Simulation summary

At the rev-vdW-DF2 level, SnCd$_{4}$S$_{5}$ (I4/mmm) shows a ΔH$_{f}$ of -0.63 eV/atom.
According to MACE-MPA-0 (machine-learned potential), Al$_{3}$InP$_{3}$Sb (P3m1) has a ΔH$_{f}$ of -0.35 eV/atom.
At the SevenNet-0 (machine-learned potential) level, Li$_{2}$Cs$_{2}$SeTe (P4mm) shows a ΔH$_{f}$ of -1.13 eV/atom.
At the DFT-LDA level, Cs2SeI4 (I4/mmm) shows a ΔH$_{f}$ of -1.20 eV/atom.
At the HSE06 hybrid DFT level, PtSrSi$_{2}$ (R$\bar{3}$m) shows a ΔH$_{f}$ of -0.79 eV/atom.
According to DFT-LDA, Au$_{2}$ZrLaGe$_{2}$ (P$\bar{3}$m1) (remark: doubtful: it includes the strain energy of another functional's geometry) has a ΔH$_{f}$ of -0.74 eV/atom.
At the GGA-PBEsol level, IrNb (Cmcm) shows a ΔH$_{f}$ of -0.49 eV/atom.
According to TPSS, IrAgK$_{2}$H$_{6}$ (P$\bar{3}$m1) has a ΔH$_{f}$ of -0.22 eV/atom.
At the vdW-DF-C09 level, Sc4BiSb3S4 (I4mm) (remark: doubtful: it includes the strain energy of another functional's geometry) shows a ΔH$_{f}$ of -1.39 eV/atom.
According to r2SCAN meta-GGA, scandium(III) telluride (Sc$_{2}$Te$_{3}$) (C2/c) has a ΔH$_{f}$ of -1.42 eV/atom.
According to r2SCAN meta-GGA, Cu$_{2}$PbSrSb$_{2}$ (P$\bar{3}$m1) has a ΔH$_{f}$ of -0.39 eV/atom.
According to HSE06 hybrid DFT, Nb$_{2}$Hf$_{2}$CN$_{3}$ (Cmmm) (remark: doubtful: it includes the strain energy of another functional's geometry) has a ΔH$_{f}$ of -1.29 eV/atom.
According to LAK, BiTl$_{2}$YS$_{4}$ (P2/m) has a ΔH$_{f}$ of -1.17 eV/atom.
At the SCAN level, Ti$_{2}$ZrNbN$_{4}$ (Pmm2) (remark: doubtful: it includes the strain energy of another functional's geometry) shows a ΔH$_{f}$ of -1.68 eV/atom.
According to PET-OMat-S (machine-learned potential), ZnTaNb$_{6}$ (I4/mmm) has a ΔH$_{f}$ of 0.06 eV/atom.
According to PET-OMat-S (machine-learned potential), AlAgGeSe$_{4}$ (I$\bar{4}$) has a ΔH$_{f}$ of -0.48 eV/atom.
At the DFT-LDA level, Ti$_{3}$WC$_{4}$ (I4/mmm) shows a ΔH$_{f}$ of -0.77 eV/atom.
According to HSE06 hybrid DFT, InAgSc$_{2}$ (Fm$\bar{3}$m) has a ΔH$_{f}$ of -0.44 eV/atom.
According to GGA-PBEsol, Sn$_{2}$Zn$_{2}$S$_{3}$Se (Cm) has a ΔH$_{f}$ of -0.53 eV/atom.
At the GGA-PBEsol level, NaAg3ZrSe4 (P-43m) shows a ΔH$_{f}$ of -0.68 eV/atom.
At the r2SCAN meta-GGA level, MgCd2Se3 (Cc) shows a ΔH$_{f}$ of -1.00 eV/atom.
According to HSE06 hybrid DFT, GaRhRuNb (F$\bar{4}$3m) has a ΔH$_{f}$ of -0.67 eV/atom.
At the vdW-DF level, RhLa$_{2}$ (P$\bar{3}$m1) shows a ΔH$_{f}$ of -0.60 eV/atom.
At the PET-OMat-S (machine-learned potential) level, Ga$_{4}$In$_{3}$P$_{4}$As$_{3}$ (R3m) shows a ΔH$_{f}$ of -0.28 eV/atom.
According to revTPSS, MoAl (Pmma) (remark: doubtful: it includes the strain energy of another functional's geometry) has a ΔH$_{f}$ of -0.11 eV/atom.
According to r2SCAN+SOC, PtIrW$_{2}$ (Cmmm) has a ΔH$_{f}$ of -0.22 eV/atom.
At the r2SCAN+rVV10 level, CrRh2 (Immm) (remark: not the ground state; doubtful: a missing or small moment may come from starting with too little spin, or none) shows a ΔH$_{f}$ of 0.06 eV/atom.
At the rev-vdW-DF2 level, Zn$_{2}$Rh$_{6}$CaSr$_{3}$ (R3m) (remark: doubtful: it includes the strain energy of another functional's geometry) shows a ΔH$_{f}$ of -0.38 eV/atom.
When TlNO3 (Pnma) is measured, the formation enthalpy is -58.01 kcal/mol, or -0.5031 eV/atom (298 K). At the optB86b-vdW level, thallium(I) nitrate (TlNO$_{3}$) (R3m) (remark: doubtful: it relaxed to a cell whose proportions differ from the given one's by over 8%) shows a ΔH$_{f}$ of -0.69 eV/atom.
At the PET-MAD-S 1.6 (machine-learned potential) level, ordered In$_{0.25}$Ga$_{0.75}$P (R3m) shows a ΔH$_{f}$ of -0.46 eV/atom.
At the PET-OMat-S (machine-learned potential) level, ZnHg$_{2}$MgS$_{4}$ (R3m) shows a ΔH$_{f}$ of -0.60 eV/atom.
At the r2SCAN meta-GGA level, Ga$_{2}$AlPSb$_{2}$ (I$\bar{4}$m2) shows a ΔH$_{f}$ of -0.27 eV/atom.